DFT results

Compound & Space group & System & Functional & V/N [A^3/atom] \\
\hline
Au2AlGaO4 & R-3m & - & DFT (PBEsol) & 11.5 \\
HgIn4Sb4Se & R3m & - & r2SCAN meta-GGA & 34.3 \\
BaCaPt & #129 & - & SOGGA & 29.6 \\
TiIrCu4 & F-43m & +2.4% biaxial strain in the (001) plane & PET-OMat-S (machine-learned potential) & 13.2 \\